[r2SCAN] CaFeZnAs2 in P21/c: m_e* = 1.20 m₀
[r2SCAN] MnCaPH in P4/nmm, No. 129: m_e* = 1.51 m₀
[r²SCAN+U] strontium nickel iridium oxide (Sr2NiIrO6) in C2/m, No. 12: m_e* = 2.42 m₀
[r2SCAN] thallium magnesium sulfide (Tl2MgS2) in P-3m1, No. 164: m_e* = 0.42 m₀